DFT results

[DFT (r2SCAN)] W2Co3Si (P63/mmc, No. 194): ΔEf = -0.17 eV per atom
[r²SCAN+U] Zn4TiO5 (P21/c, No. 14): magnetic moment = 0.00 Bohr magnetons per atom
[r²SCAN+rVV10] MgW2CoP4 (R3m, No. 160): ΔEf = -0.46 eV per atom
[DFT (r2SCAN)] MoNi4P (Pmma): ΔEf = -0.26 eV per atom
[PBEsol+DMFT at 600 K with a fixed double counting] TaMn2 (P63/mmc, No. 194): magnetic-ion share of the DMFT DOS at the gap edge where that share is smaller (0 if gapless or if a wide band sets the gap) = 0.00 %
[G₀W₀@r²SCAN (with r²SCAN's spin-orbit coupling added)] W7Se10S12 (P1, No. 1): computed minimum direct band gap (G0W0+SOC) = 2.27 eV, computed G0W0+SOC direct–fundamental gap difference = 0.24 eV
[r²SCAN+rVV10] ThTe2 (Pnma, No. 62): ΔEf = -1.42 eV per atom
[DFT (r2SCAN)] LiMnP (P4/nmm, No. 129): shear modulus G = 43 GPa, Young's modulus = 101 GPa
[r²SCAN+rVV10] MoMn3As3 (P4/nmm, No. 129): volumetric mass density = 7.14 g/cm³, energy relative to the most stable decomposition products = 178 meV/atom, cohesive energy = 3.87 eV per atom, Fermi-level density of states = 0.27 per eV per atom
[r²SCAN+rVV10] ZrF2 (P63/mmc, No. 194): shear modulus G = 45 GPa, Young's modulus = 108 GPa
[DFT (r2SCAN)] Ca3Mg2As2S2 (C2/m, No. 12): magnetic moment = 0.00 Bohr magnetons per atom
[hybrid DFT (HSE06)] Fe3MoO6 (Ia-3): computed band-gap energy = 1.06 eV
[the RPA on formation and cohesion (on r²SCAN's orbitals)] TiTaCr (Imma, No. 74) (remark: from hcp Ti): compound formation energy from RPA total energies = 0.04 eV per atom
[DFT (r2SCAN)] Li2BeC3 (Pmma), (100) surface: surface energy σ = 0.61 J/m2
[r²SCAN+rVV10] VTe2 (P-3m1, No. 164): highest magnetic moment on any atom = 1.57 μB, saturation magnetisation μ_0M_s = 0.00 T, magnitude of the spin polarization at the Fermi level = 0.00 %, energy change from FM to the most stable non-FM ordering = -6 meV per magnetic atom
[DFT (r2SCAN)] Sr2YAlO5 (Fmmm, No. 69): V/N = 13.4 Å^3/atom
[DFT (r2SCAN)] Sr4Be3Si20 (Pm-3n): computed band-gap energy = 0.00 eV
[DFT (r2SCAN)] Hf2Ag3B3 (Imm2, No. 44): ΔEf = -0.30 eV per atom
[DFT (r2SCAN)] Cd7CoCr22S40 (Cm, No. 8): V/N = 18.9 Å^3/atom
[DFT (r2SCAN)] Ag2HfIrO5 (P21/c, No. 14) (remark: the magnetic order is undecided): magnetic moment = 0.20 Bohr magnetons per atom
[hybrid DFT (HSE06)] BaC2O4·H2O (C2/m, No. 12): computed minimum direct energy gap = 5.03 eV
[r²SCAN+U] RhVOF4 (P21/c, No. 14): ΔEf = -2.36 eV per atom
[DFT (r2SCAN)] SrNi6PtAl6O18 (R-3, No. 148), (3-1-21) facet: surface energy σ = 1.35 J/m2
[r²SCAN+rVV10] LaBiPdS5 (P21): magnetic moment = 0.00 Bohr magnetons per atom